{"formula": "CrMo4N4Ta2W", "sg": "I4mm", "xc": "PBEsol", "remark": "doubtful: the cell and its end members may not have kept one structure", "mixing enthalpy with respect to P4mm TaMo2CrN2 and P4mm TaMo2WN2 [meV/atom]": -18.51}